DFT results

At the ωB97X-D3(BJ) level, the reactant complex of the gas-phase protolysis WH2Cp2 + HBr → WH2CpBr + CpH (total electron spin 0) shows a W–C separation for the bond that undergoes scission in the reaction of 2.23 Å, a Mayer bond order of the W–C bond broken in the reaction of 2.49, a H–Br separation for the bond that undergoes scission in the reaction of 1.47 Å, a Mayer bond order of the H–Br bond broken in the reaction of 0.83, a r_W–Br (bond formed during the reaction) of 4.04 Å and a MBO of the W–Br bond that forms in the reaction of 0.06.